Simulation summary

r2SCAN on HSE06 geometries gives a Fe interstitial defect (Fe_{i}) in zinc-blende GaAs (F-43m) (charge +1, spin 3/2, about C3v symmetry) a N↑ − N↓ summed over all As atoms of 0.10 electrons, a N↑ − N↓ summed over all Fe atoms of 2.84 electrons and a N↑ − N↓ summed over all Ga atoms of 0.06 electrons.
r2SCAN on HSE06 geometries predicts that the complex formed by As incorporated on the Si sublattice and vanadium incorporated on the Si sublattice in 4H-SiC (4H polytype, charge +1, spin 1/2, on the hexagonal site of Si and the quasi-cubic site of Si, about Cs symmetry) has a N↑ − N↓ summed over all As atoms of 0.02 electrons, a N↑ − N↓ summed over all C atoms of -0.04 electrons, a N↑ − N↓ summed over all Si atoms of 0.06 electrons and a N↑ − N↓ summed over all V atoms of 0.96 electrons.